formula  space group  method  result
Ca  Im-3m, No. 229  r²SCAN  current spin polarization P (majority minus minority) 0.0 %
Cs3Mo6Se7  Amm2, No. 38  r²SCAN  maximum on-site magnetic moment 0.41 μB; volume magnetization μ0M 0.01 T; magnitude of the spin polarization at the Fermi level 88 %
LuTa2B6  P6/mmm, No. 191  PBE  magnetic moment 0.00 μ_B/atom
Li4Fe3O7  C2/m, No. 12  r²SCAN+U  volume 8.6 Å³ per atom
Ce2Fe15Ga2  R-3m, No. 166  PBE  theoretical Eg 0.00 eV
U7B2C7  Cmmm  r²SCAN  density 12.92 g cm⁻³; decomposition energy ΔEd (compound minus competing phases) 36 meV per atom; E_coh 6.82 eV atom⁻¹; density of states at the Fermi energy 0.89 per eV per atom
Li2AgCuF6  R-3, No. 148  r²SCAN  volume 11.4 Å³ per atom
RbBaBr3  Pnma, No. 62  r²SCAN  E_form -2.28 eV atom⁻¹